{"formula": "AuCr2Se4", "sg": "Fd-3m", "xc": "DFT (r2SCAN)", "K0 [GPa]": 80}
{"formula": "Ta3V2W4", "sg": "P-3m1", "xc": "DFT (r2SCAN)", "K0 [GPa]": 242}
{"formula": "Ba3MgSb2O9", "sg": "P63/mmc", "xc": "DFT (r2SCAN)", "K0 [GPa]": 111}
{"formula": "sodium yttrium sulfide", "sg": "R-3m", "xc": "DFT (r2SCAN)", "K0 [GPa]": 49}
{"formula": "LaYIrZn", "sg": "F-43m", "xc": "DFT (r2SCAN)", "K0 [GPa]": 88}
{"formula": "LiBa2GaS4", "sg": "P21/m", "xc": "r2SCAN+rVV10", "K0 [GPa]": 47}
{"formula": "VFe4AlSi2", "sg": "R-3m", "xc": "DFT (r2SCAN)", "K0 [GPa]": 262}
{"formula": "WCr2Ni9", "sg": "P4/mmm", "xc": "DFT (r2SCAN)", "K0 [GPa]": 211}
{"formula": "NbW4Mo5", "sg": "P4/mmm", "xc": "DFT (r2SCAN)", "K0 [GPa]": 281}
{"formula": "Sc2MgGa9", "sg": "P4/mmm", "xc": "DFT (r2SCAN)", "K0 [GPa]": 74}
{"formula": "C4H16Br3CeO4", "sg": "P-1", "xc": "r2SCAN+rVV10", "K0 [GPa]": 14}
{"formula": "C13H8Cl2O", "sg": "C2/c", "xc": "r2SCAN+rVV10", "K0 [GPa]": 13}